Simulation summary

MgBeSn2P4 in I-4, No. 82 by r2SCAN + spin-orbit coupling => Seebeck coefficient at zero doping and 900 K with 1/τ(E) ∝ DOS(E) -313 μV K⁻¹
ZrNi4Sn in F-43m, No. 216 by DFT (r2SCAN) => Zr RMS displacement per axis at 298 K 0.086 Å, Ni RMS displacement per axis at 298 K 0.090 Å, Sn RMS displacement per axis at 298 K 0.087 Å